Relaxed structures from a DFT study of the gas-phase abstraction SiH(N(CH3)2)3 + OH → SiH(N(CH2)(CH3))(N(CH3)2)2 + H2O

They can include metastable forms and fragments. Learned potentials proposed many of the starting structures.

The reactants' complex (6 C, 20 H, 3 N, 1 O and 1 Si atoms, doublet), relaxed in ωB97X-D3(BJ):
31
pbc="F F F"
C 1.061 0.252 -2.285
H 0.821 -0.566 -2.992
H 0.178 0.899 -2.206
H 1.899 0.828 -2.721
N 1.423 -0.273 -0.98
C 2.51 -1.234 -1.028
H 3.417 -0.779 -1.469
H 2.769 -1.582 -0.017
H 2.25 -2.122 -1.637
Si 0.491 -0.174 0.443
H 1.391 -0.415 1.608
N -0.747 -1.345 0.608
C -1.556 -1.783 -0.512
H -1.502 -2.881 -0.635
H -2.624 -1.519 -0.382
H -1.209 -1.314 -1.444
C -1.108 -1.944 1.874
H -0.413 -1.621 2.664
H -1.068 -3.048 1.821
H -2.133 -1.666 2.191
N -0.164 1.45 0.579
C -1.065 1.717 1.687
H -1.692 0.836 1.887
H -0.509 1.964 2.612
H -1.724 2.564 1.439
C 0.635 2.606 0.211
H -0.028 3.43 -0.1
H 1.257 2.95 1.06
H 1.299 2.358 -0.626
O -1.627 1.489 -1.078
H -2.23 0.923 -0.571
